First-principles data

Formula & Space group & Method & Result \\
\hline
NpZn2 & P6/mmm & r2SCAN & largest atomic moment 3.75 μB; magnetisation 0.00 T; size of the spin polarisation at Fermi level 0.0 %; lead of parallel spins over the best other order -9 meV per magnetic atom \\
CeEuN2 & #123 & r2SCAN & largest atomic moment 6.34 μB; magnetisation 1.25 T; size of the spin polarisation at Fermi level 91 %; lead of parallel spins over the best other order 41 meV per magnetic atom \\
Fe2OBr4 & #12 & r²SCAN+U+rVV10 & largest atomic moment 3.46 μB; magnetisation 0.00 T; lead of parallel spins over the best other order -293.7 meV per magnetic atom \\
Mn3VO4 & #221 & PBE+U & largest atomic moment 4.26 μB; magnetisation 0.00 T; lead of parallel spins over the best other order -101 meV per magnetic atom \\